formula & system & functional & remark & apparent activation energy relative to the gas-phase reactant [eV] \\
\hline
the reaction HI* → H* + I* on Ru(0001) precovered with 2.9 PF3 per nm² & 1.02 nm² cell & rev-vdW-DF2 & this method missed its lab check on clean surfaces' barriers; any barrier to entering the layer is left out; the saddle is mainly another motion than the bond's breaking & -0.99 \\
CH$_3$CH(CH$_3$)OH(a) → CH$_3$CH(CH$_3$)O(a) + H(a) on the Mo(110) surface with a preadsorbed iodine density of 5.3 atoms/nm² & 1.12 nm² cell & RPBE//rev-vdW-DF2 & any barrier to entering the layer is left out & 1.04 \\